{"compound": "vertical PtSTe/PtTeS heterostructure of monolayers", "method": "r2SCAN+rVV10 with HSE06 band edges", "remark": "unreliable, as it has next to no gap; this method failed a lab check: barrier for holes", "VBO (PtTeS − PtSTe) [eV]": -0.961}